## AgPdF3 (silver palladium fluoride) (R-3c)
DFT-r2SCAN results
largest altermagnetic splitting between spin-up and spin-down bands: 0.13 eV
average altermagnetic spin splitting: 0.017 eV
energy of the lowest non-altermagnetic order relative to the lowest altermagnetic order: 52.8 meV per magnetic atom

## CuFeO2 (Pna21)
r2SCAN+U results
largest altermagnetic splitting between spin-up and spin-down bands: 0.11 eV
average altermagnetic spin splitting: 0.014 eV
energy of the lowest non-altermagnetic order relative to the lowest altermagnetic order: 52.1 meV per magnetic atom

## Cr5Nb2W2O18 (chromium niobium tungsten oxide) (P42nm)
r2SCAN+U results
largest altermagnetic splitting between spin-up and spin-down bands: 0.52 eV
average altermagnetic spin splitting: 0.076 eV
energy of the lowest non-altermagnetic order relative to the lowest altermagnetic order: 1.1 meV per magnetic atom

## lithium manganese(III) oxide (LiMnO2) (I41/a)
r2SCAN+U results
largest altermagnetic splitting between spin-up and spin-down bands: 0.32 eV
average altermagnetic spin splitting: 0.062 eV
energy of the lowest non-altermagnetic order relative to the lowest altermagnetic order: 8.6 meV per magnetic atom

## Ba4FeMnNbO12Sb (P42mc)
DFT-r2SCAN results
largest altermagnetic splitting between spin-up and spin-down bands: 0.35 eV
average altermagnetic spin splitting: 0.082 eV
energy of the lowest non-altermagnetic order relative to the lowest altermagnetic order: 8.4 meV per magnetic atom

## RbFe2F6 (Pnma)
r2SCAN+U results
largest altermagnetic splitting between spin-up and spin-down bands: 0.00 eV
average altermagnetic spin splitting: 0.001 eV
energy of the lowest non-altermagnetic order relative to the lowest altermagnetic order: 2.6 meV per magnetic atom

## As2NiO4 (P42/mbc)
r2SCAN+U results
largest altermagnetic splitting between spin-up and spin-down bands: 0.16 eV
energy of the lowest non-altermagnetic order relative to the lowest altermagnetic order: 3.0 meV per magnetic atom

## AsMoO4 (Cc)
r2SCAN+U results
largest altermagnetic splitting between spin-up and spin-down bands: 0.51 eV
average altermagnetic spin splitting: 0.091 eV
energy of the lowest non-altermagnetic order relative to the lowest altermagnetic order: -0.2 meV per magnetic atom

## tephroite (manganese orthosilicate)
r2SCAN+U results
largest altermagnetic splitting between spin-up and spin-down bands: 0.19 eV
average altermagnetic spin splitting: 0.018 eV
energy of the lowest non-altermagnetic order relative to the lowest altermagnetic order: 2.2 meV per magnetic atom

## AlFeO6Te (P-421m)
DFT-r2SCAN results
largest altermagnetic splitting between spin-up and spin-down bands: 0.73 eV
average altermagnetic spin splitting: 0.189 eV
energy of the lowest non-altermagnetic order relative to the lowest altermagnetic order: -0.1 meV per magnetic atom

## nickel oxide (NiO) (P63/mmc)
r2SCAN+U results
largest altermagnetic splitting between spin-up and spin-down bands: 0.17 eV
average altermagnetic spin splitting: 0.023 eV
energy of the lowest non-altermagnetic order relative to the lowest altermagnetic order: 11.2 meV per magnetic atom

## CrO5PV (C2/c)
DFT-r2SCAN results
largest altermagnetic splitting between spin-up and spin-down bands: 0.47 eV
average altermagnetic spin splitting: 0.083 eV
energy of the lowest non-altermagnetic order relative to the lowest altermagnetic order: 6.3 meV per magnetic atom

## Cs3Mn3InAsF9 (I-42m)
DFT-r2SCAN results
largest altermagnetic splitting between spin-up and spin-down bands: 0.49 eV
average altermagnetic spin splitting: 0.146 eV
energy of the lowest non-altermagnetic order relative to the lowest altermagnetic order: 0.7 meV per magnetic atom

## Ba2Sm2Mn4O11 (barium samarium manganese oxide) (Ibam)
DFT-r2SCAN results
largest altermagnetic splitting between spin-up and spin-down bands: 0.02 eV
average altermagnetic spin splitting: 0.003 eV
energy of the lowest non-altermagnetic order relative to the lowest altermagnetic order: 3.8 meV per magnetic atom

## AlRuO4 (aluminum ruthenium oxide) (I41md)
DFT-r2SCAN results
largest altermagnetic splitting between spin-up and spin-down bands: 0.78 eV
average altermagnetic spin splitting: 0.183 eV
energy of the lowest non-altermagnetic order relative to the lowest altermagnetic order: 13.8 meV per magnetic atom

## Sr2Co2O5 (strontium cobalt oxide) (Pnma)
r2SCAN+U results
largest altermagnetic splitting between spin-up and spin-down bands: 0.18 eV
average altermagnetic spin splitting: 0.020 eV
energy of the lowest non-altermagnetic order relative to the lowest altermagnetic order: 14.7 meV per magnetic atom

## Fe2TiO5 (C2)
r2SCAN+U results
largest altermagnetic splitting between spin-up and spin-down bands: 0.24 eV
average altermagnetic spin splitting: 0.053 eV
energy of the lowest non-altermagnetic order relative to the lowest altermagnetic order: 5.8 meV per magnetic atom

## Fe2O6PbTe (Cmc21)
r2SCAN+U results
largest altermagnetic splitting between spin-up and spin-down bands: 0.20 eV
average altermagnetic spin splitting: 0.044 eV
energy of the lowest non-altermagnetic order relative to the lowest altermagnetic order: 1.7 meV per magnetic atom

## FeHNiO6Te (P21)
r2SCAN+U results
largest altermagnetic splitting between spin-up and spin-down bands: 0.22 eV
average altermagnetic spin splitting: 0.038 eV
energy of the lowest non-altermagnetic order relative to the lowest altermagnetic order: 0.7 meV per magnetic atom

## YMoO3 (yttrium molybdenum oxide) (R3c)
r2SCAN+U results
largest altermagnetic splitting between spin-up and spin-down bands: 0.14 eV
average altermagnetic spin splitting: 0.030 eV
energy of the lowest non-altermagnetic order relative to the lowest altermagnetic order: 14.7 meV per magnetic atom

## InOsO4 (indium osmium oxide) (P21/c)
DFT-r2SCAN results
largest altermagnetic splitting between spin-up and spin-down bands: 0.44 eV
average altermagnetic spin splitting: 0.068 eV
energy of the lowest non-altermagnetic order relative to the lowest altermagnetic order: 1.7 meV per magnetic atom

## K2MnV2O7 (potassium manganese vanadium oxide) (P-421m)
r2SCAN+U results
largest altermagnetic splitting between spin-up and spin-down bands: 0.00 eV
average altermagnetic spin splitting: 0.000 eV
energy of the lowest non-altermagnetic order relative to the lowest altermagnetic order: 0.0 meV per magnetic atom

## BaMn2PSb (I4mm)
DFT-r2SCAN results
largest altermagnetic splitting between spin-up and spin-down bands: 0.38 eV
average altermagnetic spin splitting: 0.116 eV
energy of the lowest non-altermagnetic order relative to the lowest altermagnetic order: 16.3 meV per magnetic atom

## CuMnTeO5F (Pna21)
r2SCAN+U results
largest altermagnetic splitting between spin-up and spin-down bands: 0.30 eV
average altermagnetic spin splitting: 0.045 eV
energy of the lowest non-altermagnetic order relative to the lowest altermagnetic order: 2.5 meV per magnetic atom